PBEsol ΔSCF on r2SCAN+rVV10 geometries run on bare monoclinic HfO2(001), Cl atom (in AlCl2; bonded to Al, and to Hf of the surface) of reacted AlCl3 (split into AlCl2 (on Hf and O) and Cl (on Hf)), coverage 0.95 per nm² (remark: its lab check passed, but had no case like this; the surface is metastable, as it has a lower form; other products may be lower) finished: binding energy Eb of the chlorine 2p3/2 level with respect to the vacuum level of the surface without adsorbates (calibrated to one measured line) = 204.46 eV
PBEsol ΔSCF on r2SCAN+rVV10 geometries run on α-quartz SiO2(0001) with a geminal silanol density of 9.7 nm⁻², Cl atom (bonded to Si; one of 2 alike) of intact adsorbed SiCl2, coverage 0.70 × 10¹⁴ cm⁻² (remark: its lab check passed, but had no case like this) finished: binding energy Eb of the chlorine 2p3/2 level with respect to the vacuum level of the surface without adsorbates (calibrated to one measured line) = 204.51 eV